Calculated properties

Calculations on AgPbCu15Zn7Sn8S32 (No. 1) with r2SCANh yield an energy above competing phases of 24 meV/atom. Calculations on YBiSc2(BO3)4 (No. 1) with r2SCAN meta-GGA yield an energy above competing phases of 24 meV/atom. With r2SCAN meta-GGA, we obtain for Co3Ni2Pt (No. 5) an energy above competing phases of 39 meV/atom, a cohesive energy of 4.91 eV/atom and a states at Fermi level of 0.71 per eV per atom. With r2SCAN meta-GGA, we obtain for Na2Pt2B (No. 127) an energy above competing phases of -68 meV/atom and a states at Fermi level of 0.15 per eV per atom. Calculations on SrY3Si4 (Pmmn) with r2SCAN+rVV10 yield an energy above competing phases of 23 meV/atom and a states at Fermi level of 0.45 per eV per atom. With r2SCAN+U, we obtain for Fe8TiO14 (No. 146) an energy above competing phases of 25 meV/atom. With r2SCAN meta-GGA, we obtain for Ba3Sr3ScInIr2O12 (R32) (remark: with spin-orbit coupling) an energy above competing phases of 44 meV/atom. With r2SCAN+D4, we obtain for Fr3SbTe3 (R3m) an energy above competing phases of 19 meV/atom. Calculations on Ni2Au3Zn2Ga (No. 123) with r2SCAN meta-GGA yield an energy above competing phases of 35 meV/atom and a states at Fermi level of 0.36 per eV per atom. Calculations on Li5Ni3N3 (No. 189) with r2SCAN meta-GGA yield an energy above competing phases of -44 meV/atom and a states at Fermi level of 0.30 per eV per atom. Calculations on Co6Ni5Te2 (No. 99) with r2SCAN meta-GGA (remark: with spin-orbit coupling) yield an energy above competing phases of 72 meV/atom. With r2SCAN+rVV10, we obtain for Sc2VO5 (No. 36) an energy above competing phases of 54 meV/atom and a cohesive energy of 6.86 eV/atom. Calculations on Sr23CePoTe7O48 (P-1) with r2SCANh yield an energy above competing phases of 23 meV/atom. With r2SCAN meta-GGA, we obtain for BaTi3O7 (barium trititanate) (No. 12) an energy above competing phases of 30 meV/atom. With r2SCAN+rVV10, we obtain for NaTa7Ge7Sb7 (No. 129) (remark: with spin-orbit coupling) an energy above competing phases of 41 meV/atom. With r2SCAN meta-GGA, we obtain for HfAl4C4 (No. 166) an energy above competing phases of 28 meV/atom. Calculations on CaAl2O4 (calcium monoaluminate) (No. 11) with HSE06 hybrid DFT yield an energy above competing phases of 4 meV/atom. Calculations on TlZnScSe3 (No. 63) with HSE06 hybrid DFT (remark: with spin-orbit coupling) yield an energy above competing phases of 33 meV/atom. Calculations on Zn12As7Te2 (No. 12) with r2SCAN meta-GGA yield an energy above competing phases of 30 meV/atom. Calculations on Cu2ZnMo2O8 (No. 14) with r2SCAN meta-GGA yield an energy above competing phases of 56 meV/atom. Calculations on BaSr8CaBe4Ti2N12 (No. 129) with r2SCAN meta-GGA yield an energy above competing phases of 36 meV/atom. Calculations on LiZn3InS5 (No. 82) with r2SCAN+rVV10 yield an energy above competing phases of 24 meV/atom. Calculations on AgCu9Be5Si5Te20 (No. 82) with r2SCAN+rVV10 yield an energy above competing phases of 11 meV/atom. Calculations on AgGa5Se8 (No. 1) with r2SCAN+rVV10 yield an energy above competing phases of 7 meV/atom.